First-principles data

We ran GGA-PBEsol on Na3LiInVO6 (space group P1) (remark: doubtful) and found that its conduction-band effective mass is 4.59 m₀.
We ran GGA-PBE on the (110) surface of Hf2CN (space group P4/mmm) (9.1 Å film) and found that its calculated band-gap energy is 0.00 eV.